First-principles data

r²SCAN+rVV10 run on single Ag adatom on 1.5% biaxially tensile-strained Au(111) finished: closest Au separation at the diffusion saddle point (lowest-barrier hop) = 2.65 angstrom, adatom height at the transition state of the easiest hop, relative to the clean surface's outermost atom = 2.00 angstrom, atoms-in-molecules (AIM) charge at the saddle point of the minimum-barrier hop = 0.25 e, adatom local spin magnetic moment, magnitude, by Hirshfeld analysis at the saddle of the minimum-barrier hop = 0.00 μB